Q: What does PBEsol give for the neutral point defect v_Te (site 2 of 2) in ordered ZnS0.5Te0.5 [R3m, No. 160] (relative to the pure elements, supercell of 32 atoms)?
A: The formation energy is 2.6 eV.

Q: What does r2SCAN give for the neutral point defect v_W in WPdNi6 [P4/mmm, No. 123] (relative to the pure elements, supercell of 32 atoms) (remark: doubtful: the reference from which the result counts may be unsound)?
A: The formation energy is 2.1 eV.

Q: What does mBEEF give for the neutral point defect Pd_Al (12-fold site) in YPdAl5 [P4/mmm, No. 123] (relative to the pure elements, supercell of 28 atoms) (remark: doubtful: it includes the strain energy of another functional's geometry)?
A: The formation energy is -1.6 eV.

Q: What does PET-OMat-S (machine-learned potential) give for the neutral point defect In_Te in ordered InTe0.5S0.5 [Pmn2_1, No. 31] (relative to the pure elements, supercell of 32 atoms) (remark: doubtful: it relaxed to a cell whose proportions differ from the given one's by over 8%)?
A: The formation energy is 1.6 eV.

Task: estimate the revTPSS result for the neutral point defect v_Ge (site 2 of 7) in ordered Ge0.875Si0.125 [Pm, No. 6] (supercell of 32 atoms, under silicon-rich conditions) (remark: doubtful: it includes the strain energy of another functional's geometry).
Answer: formation energy 2.3 eV

Q: What does BEEF-vdW give for the neutral point defect Ga_Co in Y2Co2Ga [P4/mbm, No. 127] (relative to the pure elements, supercell of 30 atoms) (remark: doubtful: it includes the strain energy of another functional's geometry)?
A: The formation energy is -0.6 eV.

Task: estimate the PBEsol result for the neutral point defect Va_H in a sheet of VSe2H (relative to the pure elements, supercell of 48 atoms).
Answer: formation energy 0.3 eV

Task: estimate the optB86b-vdW result for the neutral point defect v_Hg (site 2 of 2) in MgCdHgS3 [Cm, No. 8] (relative to the pure elements, supercell of 24 atoms) (remark: doubtful: it includes the strain energy of another functional's geometry).
Answer: formation energy 3.0 eV

Task: estimate the HSE06 result for a neutral F vacancy in Fr2HgF6 [Fm-3m] (36-atom cell, from the pure elements) (remark: doubtful: it includes the strain energy of another functional's geometry).
Answer: formation energy -0.4 eV

Task: estimate the PBEsol result for a neutral Al-on-Ga antisite (site 3 of 3) in In2Ga3AlSb6 [Pm] (24-atom cell, from the pure elements).
Answer: formation energy 0.0 eV

Q: What does LDA give for a neutral As interstitial in Ga2PAs [P1] (32-atom cell, from the pure elements) (remark: doubtful: it includes the strain energy of another functional's geometry)?
A: The formation energy is 3.3 eV.

Task: estimate the SevenNet-0 (machine-learned potential) result for the neutral point defect v_Ag in PtAu4Ag [Cmmm, No. 65] (relative to the pure elements, supercell of 36 atoms).
Answer: formation energy 0.7 eV

Q: What does LDA give for the neutral point defect v_Zr (next to 3 S and 3 Se) in Zr2Sn3S5Se5 [P3m1, No. 156] (relative to the pure elements, supercell of 45 atoms) (remark: doubtful: it includes the strain energy of another functional's geometry)?
A: The formation energy is 6.8 eV.

Q: What does r2SCAN+SOC give for a neutral Y vacancy (4-fold site) in Y5Ir4In [P4/mmm] (40-atom cell, from the pure elements) (remark: doubtful: it includes the strain energy of another functional's geometry)?
A: The formation energy is 3.3 eV.

Q: What does PBEsol give for the neutral point defect v_Zr in Mg3Hf3Zr [P6_3/m, No. 176] (relative to the pure elements, supercell of 28 atoms)?
A: The formation energy is 2.7 eV.

Task: estimate the PBEsol result for the neutral point defect v_O in Ag3O [P-31m, No. 162] (supercell of 24 atoms, under oxygen-rich conditions).
Answer: formation energy 0.5 eV